[RPBE//rev-vdW-DF2] the reaction cyclo[CCHCHCH(O)CHCH]* → cyclo[CCCHCH(O)CHCH]* + H* on Ru(10-15) (remark: not checked against measurements): reaction energy (each species adsorbed separately) = 0.06 eV
[r2SCAN+rVV10] clean molybdenum (110) surface, reaction Si(OH)(OtBu)3 → Si(OH)(OtBu)2* + OtBu* (Si(OH)(OtBu)3 = tris(tert-butoxy)(hydroxy)silane), surface cell area 1.12 nm² (remark: not checked against measurements): reaction energy (from the separated reactants to the adsorbed products, with the surface annealed) = -3.23 eV
[ωB97M-V//r2SCAN+rVV10] amorphous SiO2 with 4.1 Si-CH3 per nm², reaction Ru(tmm)(CO)3 → RuC7H6O3(CH3)* (in which the surface's Si-C bond parts, with what it took from the surface in brackets; Ru(tmm)(CO)3 = tricarbonyl(trimethylenemethane)ruthenium), 1.45 nm² cell (remark: not checked against measurements; may include the release of crowding strain; one patch of a glass that a learned potential made; the slab may have a lower form): reaction energy (from the separated reactants to the adsorbed products) = 0.20 eV